Calculated properties

Q: What does DFT (PBEsol) give for the (100) surface of Sr2Au2Al (Fdd2) (5.4 Å film)?
A: The surface energy is 0.79 J/m².

Q: What does r2SCAN+D3(BJ)-ATM give for the (11-20) surface of ilmenite-type ZnSiO3 (R-3) (9.5 Å film) (remark: doubtful: it includes the strain energy of another functional's geometry)?
A: The surface energy is 1.51 J/m².